Calculated properties

RbNaMoO₄ (P2₁/m, no. 11) by DFT-r2SCAN -> E(VB) − E(VB−1) 0.00 eV